- MoSi2 [I4/mmm], cleavage through a sheet of Fe on Mo sites in the (001) plane, C11b structure, 2.44 Fe per nm² or 1 per 4 primitive cells of the plane, neutral cell, cut between atomic planes 1.33 Å apart, with Si outermost on both sides: DFT (r2SCAN) maximum atomic moment m$_{max}$ at a rigid cleavage opening of 0.25 Å 1.92 μB, maximum atomic moment m$_{max}$ at a rigid cleavage opening of 0.45 Å 1.98 μB, maximum atomic moment m$_{max}$ at a rigid cleavage opening of 0.56 Å 2.00 μB, maximum atomic moment m$_{max}$ at a rigid cleavage opening of 0.65 Å 2.02 μB, maximum atomic moment m$_{max}$ at a rigid cleavage opening of 0.9 Å 2.07 μB, maximum atomic moment m$_{max}$ at a rigid cleavage opening of 1.4 Å 2.06 μB
- Al$_3$Ti [No. 139], freestanding NW (wire axis ∥ [110], D = 0.47 nm), D0_22, 6-atom repeat unit (Al$_4$Ti$_2$): PBEsol on rescaled r2SCAN geometries (remark: partly reconstructed from the ideal cut; another spin state competes) maximum atomic magnetic moment 1.21 μB, lowest site magnetic moment (largest moment taken as positive) 0.00 μB, net magnetic moment per 6-atom cell (sum of atomic moments) 2.52 μB
- Ti [No. 194], isolated 0.46 nm thick (0001) slab, thickness of 2 atomic planes: DFT (r2SCAN) (remark: magnetic here, unlike the bulk, perhaps spuriously) maximum atomic magnetic moment 1.06 μB, lowest site magnetic moment (largest moment taken as positive) -1.06 μB, net magnetic moment per 2-atom cell (sum of atomic moments) 0.00 μB
- Ir [No. 225], cleavage fracture on a (111) plane decorated with Ni_Ir substitutional defects, 3.91 Ni atoms/nm² (1 per 4 primitive surface cells), charge-neutral supercell, cleaved between atomic layers 2.22 Å apart: DFT (r2SCAN) (remark: r2SCAN probably overstates the clean faces' magnetism) maximum atomic moment m$_{max}$ at a rigid cleavage opening of 0.25 Å 1.10 μB, maximum atomic moment m$_{max}$ at a rigid cleavage opening of 0.45 Å 1.10 μB, maximum atomic moment m$_{max}$ at a rigid cleavage opening of 0.65 Å 1.09 μB, maximum atomic moment m$_{max}$ at a rigid cleavage opening of 0.9 Å 1.07 μB, maximum atomic moment m$_{max}$ at a rigid cleavage opening of 1.4 Å 1.05 μB, maximum atomic moment m$_{max}$ at a rigid cleavage opening of 2.2 Å 1.02 μB